With r²SCAN, we obtain for Pd<sub>2</sub>SrGe<sub>2</sub> in #139 a superconducting energy gap of 0.51 meV, a relative width of the superconducting gap distribution of 50 %, a London penetration depth λ<sub>L</sub> of 48 nm, a coherence length of 150 nm, a Sommerfeld constant γ including the electron-phonon factor (1 + λ) of 11 mJ/(K² mol of formula units) and a sum of the spin-up and spin-down DOS at the Fermi energy of 0.53 per eV per atom.
With r²SCAN, we obtain for W<sub>3</sub>Ti in #225 a superconducting energy gap of 0.025 meV, a London penetration depth λ<sub>L</sub> of 31 nm, a coherence length of 4000 nm, a Sommerfeld constant γ including the electron-phonon factor (1 + λ) of 10 mJ/(K² mol of formula units), a sum of the spin-up and spin-down DOS at the Fermi energy of 0.78 per eV per atom and an intraband plasma frequency Ω<sub>p</sub> of 7.4 eV.